Formula & System & Method & Remark & ⁷¹Ga NMR quadrupolar coupling parameter C_Q [MHz] & η$_Q$ \\
\hline
amorphous InGaZnO4 (cooled at 270 K/ps) & Ga atom (neighbours O at 1.85, 1.86, 1.86 and 1.93 Å; nearest metal In at 3.05 Å; 2.41 Å from the defect) at an O vacancy (charge +2; the missing O was bonded to 1 In and 2 Ga; nearest metals Ga at 2.1 Å, In at 2.2 Å, Ga at 2.4 Å, Zn at 3.0 Å and Ga at 3.0 Å) & HSE06 on r²SCAN geometries & such values missed their lab check; a learned potential made the glass; includes a lasting rearrangement of the glass & 34.2 & 0.16 \\